First-principles data

Compound & Space group & Method & Result \\
\hline
LiCoScF6 & #163 & r2SCAN+U & energy above the ground-state hull 69 meV per atom; crystallographic density Dx 3.54 g/cc \\
Cs2NpO2(SO4)2 & #14 & r²SCAN & formation energy per atom -2.20 eV per atom \\
Ta2Ni3Pt4 & #12 & r²SCAN & D(EF) with spin-orbit interaction 0.61 per eV per atom; binding energy per atom relative to free atoms (SOC included) 6.05 eV per atom \\
Li4HP5O15 & #2 & r²SCAN & mh* (18° from b*) 11 mₑ; hole effective mass at 16° from the a* axis 27 mₑ \\